Simulation summary

At the r2SCAN level, MgHfF6 (Fm-3m) shows a formation energy relative to the convex hull of 0.0 meV per atom, a cohesive energy E_c of 5.66 eV per atom, a ρ_calc of 4.18 g/cc and a formation energy with SOC of -3.993 eV per atom.